First-principles data

IrTa3 [Pm-3n] by r2SCAN meta-GGA → bare Drude plasma energy 3.81 eV, lowest plasmon excitation energy 23.36 eV, total solar absorptance of an opaque surface 37 %, visible light transmittance of a 10 nm film 11 %, mean imaginary part of the interband dielectric function from 800 to 2500 nm 54
MgAl2(PO4)2(OH)2·8H2O [P-1] by r2SCAN meta-GGA → energy separation between the two highest valence bands 0.17 eV
Ni3ZnN [Pm-3m] by r2SCAN meta-GGA → average partial charge on nickel by Bader partitioning 0.32 e, average partial charge on zinc by Bader partitioning 0.28 e, average partial charge on nitrogen by Bader partitioning -1.24 e
gallium bismide (GaBi) [C2/m] by r2SCAN+rVV10 → ε2^inter(3 eV) 11, ε2^inter(5 eV) 2.9
Ag3CuS2 [R-3m] by r2SCAN+rVV10 → EFG Vzz (S) -3.40 ×10²¹ V/m², EFG asymmetry parameter η at the S site 0.00, S NQCC (absolute value) 5.71 MHz, max. NQR freq. (S) 2.86 MHz
GaIr4Sc3 [Pmmm] by r2SCAN meta-GGA → average partial charge on scandium by Bader partitioning 1.63 e, average partial charge on iridium by Bader partitioning -1.39 e, average partial charge on gallium by Bader partitioning 0.66 e
Mn2NiRh9 [P4/mmm] by r2SCAN meta-GGA → formation energy -0.1 eV atom⁻¹
Ag2BaEuP2 [P-3m1] by r2SCAN meta-GGA → mean atomic volume 24 Å3/atom
Ag5Pd2 [C2/c] by r2SCAN meta-GGA → palladium 4d occupation number per atom 9.5, occupied Pd 4d band center relative to the Fermi level -2.08 eV, silver 4d occupation number per atom 9.9, occupied Ag 4d band center relative to the Fermi level -4.56 eV
CrV3O9 [C2/c] by r2SCAN+U → distance between the nearest vanadium and oxygen atoms 1.66 Å, distance between the nearest chromium and oxygen atoms 1.95 Å
stringhamite (CaCuSiO4·H2O) by r2SCAN+U → average atomic basin volume of calcium from Bader analysis 11.6 Å³, average atomic basin volume of copper from Bader analysis 12.9 Å³, average atomic basin volume of hydrogen from Bader analysis 1.5 Å³, average atomic basin volume of silicon from Bader analysis 2.8 Å³, average atomic basin volume of oxygen from Bader analysis 15.0 Å³
Ca2FeLiN2 [P42/mnm] by r2SCAN shifted to the HSE06 gap → calculated E_onset − Eg 0.34 eV, direct absorption onset at α = 10 μm⁻¹ 2.24 eV, absorption coefficient at 589 nm from direct transitions 1.6 per μm, ideal PCE at 0.5 μm absorber thickness (direct transitions only) 17.5 %